DFT results

MgCdS2 (P3m1), on the lattice of MgZnS2 by LDA (remark: without LO-TO splitting) -> highest optical phonon frequency at Γ 422 cm-1
ScGaIn4Sb6 (Pmm2) by PET-OMAD-S (machine-learned potential) (remark: without LO-TO splitting) -> highest optical phonon frequency at Γ 239 cm-1
Ni4Co3 (R3) by MEAM (force field) (remark: without LO-TO splitting) -> highest optical phonon frequency at Γ 306 cm-1
Sr2AgMg (P21/m) by PET-OMat-S (machine-learned potential) (remark: without LO-TO splitting) -> highest optical phonon frequency at Γ 177 cm-1
C2N2Te4 (P21/c) by rVV10 (remark: without LO-TO splitting) -> highest optical phonon frequency at Γ 2096 cm-1
CoFe3Si4 (R3) by MACE-MPA-0 (machine-learned potential) (remark: without LO-TO splitting) -> highest optical phonon frequency at Γ 394 cm-1
PbPt6Cr (P4/mmm) by MACE-MPA-0 (machine-learned potential) (remark: without LO-TO splitting) -> highest optical phonon frequency at Γ 204 cm-1
Al3Zn7 (C2/m) by PBEsol (remark: without LO-TO splitting) -> highest optical phonon frequency at Γ 273 cm-1